Simulation summary

rhombohedral V2Nb2C3N [R-3m, rhombohedral] | PET-MAD-S 1.6 (machine-learned potential) | Voigt–Reuss–Hill shear modulus: 128.8 GPa | E_VRH: 329.9 GPa | elastic stiffness c11: 398.1 GPa | elastic stiffness c12: 143.7 GPa | elastic stiffness c13: 193.3 GPa | elastic stiffness c33: 399.8 GPa
trigonal AlTaSi [P3112, trigonal] | PET-OMat-S (machine-learned potential) | Voigt–Reuss–Hill shear modulus: 88.21 GPa | E_VRH: 222.4 GPa | elastic stiffness c11: 279.2 GPa | elastic stiffness c12: 69.35 GPa | elastic stiffness c13: 82.07 GPa | elastic stiffness c33: 385.5 GPa
cubic RbCs2AsF6 [Fm-3m, cubic] | PBEsol+D3(BJ) | Voigt–Reuss–Hill shear modulus: 14.61 GPa | E_VRH: 39.34 GPa | elastic stiffness c11: 93.38 GPa | elastic stiffness c12: 17.31 GPa | elastic stiffness c44: 6.70 GPa
tetragonal PbAg4Au4 [I4/mmm, tetragonal] | MACE-MPA-0 (machine-learned potential) | Voigt–Reuss–Hill shear modulus: 14.98 GPa | E_VRH: 42.31 GPa | elastic stiffness c11: 93.34 GPa | elastic stiffness c12: 67.94 GPa | elastic stiffness c13: 76.55 GPa | elastic stiffness c33: 99.10 GPa
In5Al2P5As2 [Imm2] | SevenNet-0+D3(BJ) (machine-learned potential) | Voigt–Reuss–Hill shear modulus: 26.02 GPa | E_VRH: 69.15 GPa | Poisson's ratio νH in the Hill approximation: 0.329 | hardness (Vickers, empirical estimate): 3.929 GPa | aggregate compressional wave velocity VP: 4.761 km s⁻¹ | transverse elastic wave velocity in the polycrystal: 2.405 km s⁻¹
tetragonal ordered Ta0.5Nb0.5W3 [P4/mmm, tetragonal] | PET-MAD-S 1.6 (machine-learned potential) | Voigt–Reuss–Hill shear modulus: 104.9 GPa | E_VRH: 269.2 GPa | elastic stiffness c11: 346.7 GPa | elastic stiffness c12: 134.5 GPa | elastic stiffness c13: 138.7 GPa | elastic stiffness c33: 342.7 GPa
tetragonal InBa4 [I4/m, tetragonal] | PET-OMAD-S (machine-learned potential) | Voigt–Reuss–Hill shear modulus: 7.36 GPa | E_VRH: 17.71 GPa | elastic stiffness c11: 14.81 GPa | elastic stiffness c12: 5.83 GPa | elastic stiffness c13: 6.04 GPa | elastic stiffness c33: 27.23 GPa
K2NiF4-type Ca2SiO4 [I4/mmm] | rigid-ion Morse (force field) | Voigt–Reuss–Hill shear modulus: 78.78 GPa | E_VRH: 205.6 GPa | elastic stiffness c11: 239.4 GPa | elastic stiffness c12: 134.8 GPa | elastic stiffness c13: 143.8 GPa | elastic stiffness c33: 260.8 GPa; vs experiment: Ca2SiO4 (phase not stated): Young's modulus = 140 GPa